First-principles data

## V_O–2H complex near the Al₂O₃/GaN(0001) interface, 1.1 Å into amorphous Al₂O₃ from interface 1 (Ga face, (0001), of GaN)
hybrid DFT (HSE06) results
remark: one site in one model; one charge is only metastable; this method missed its lab check
defect transition level (+2/+1) above EV of GaN: 3.27 eV

## H-decorated V_O near the interface between SiO₂ and the polar GaN surfaces, 1.4 Å into amorphous SiO₂ from interface 2 (N face, (0001̄), of GaN)
hybrid DFT (HSE06) results
remark: one site in one model; one charge is only metastable; the passivant doesn't stay bonded at the defect; its depth differs with its charge; this method missed its lab check
defect transition level (+1/-1) above EV of GaN: 3.66 eV

## Ga-site vacancy close to the HfO₂/GaN(0001) interface, in GaN, 4.2 Å from interface 2 (GaN (0001̄), N face, against HfO₂), 4 N neighbours
TASK results
remark: one site in one model; a metastable level in HSE06; the defect moves or rebonds away from this site; the same calculation in HSE06 missed its lab check
defect transition level (+2/+1) above EV of GaN: 0.59 eV
defect transition level (+1/0) above EV of GaN: 0.02 eV

## N-vacancy defect near the interface between Al₂SiO₅ and GaN(0001), in GaN, 1.5 Å from interface 1 (GaN (0001), Ga face, against Al₂SiO₅), 4 Ga neighbours
DFT (r2SCAN) results
remark: one site in one model; one charge is only metastable; the defect moves or rebonds away from this site; the same calculation in HSE06 missed its lab check
defect transition level (+1/0) above EV of GaN: 2.75 eV
defect transition level (+1/-1) above EV of GaN: 2.47 eV